DFT results

compound	space group	case	functional	remark	metastable charge-state transition level (+/0) referenced to the VBM [eV]	metastable charge-state transition level (+/0) under the CBM [eV]	metastable charge-state transition level (0/-) referenced to the VBM [eV]	metastable charge-state transition level (0/-) under the CBM [eV]
monoclinic HfO2	P21/c	S on O's site next to Y on Hf's site	HSE06	a level of S_O–Y_Hf may be missing	2.68	3.00	1.89	3.80